Formula	Space group	Functional	Remark	Highest vibrational frequency at Γ including longitudinal-transverse optical splitting [1/cm]
covellite CuS	P63/mmc	PBE	the same as without the splitting, since it is a metal in PBE	428
delafossite CuCrO2	-	PBEsol+U, on the crystal relaxed again in that, with a U of 2.8 eV on Cr	-	744